DFT results

r²SCAN+rVV10 predicts that ReCl4 in P21212 has a formation energy from the elements of -0.83 eV per atom.